Calculated properties

Crystal  Symmetry  Method  Remark  Energy of mixing from Sr3LaIn4 and Ba3LaIn4 in the P4/mmm structure [meV/atom]
In₈La₂SrBa₅  I4/mmm, No. 139  r²SCAN  doubtful: the cell and its end members may not have kept one structure  -3.908